compound  space group  case  functional  DOS within ~0.4 eV of E_F [states/eV per atom]
δ′-NbN  P63/mmc  F substituting for N, 25% F  PBEsol  0.541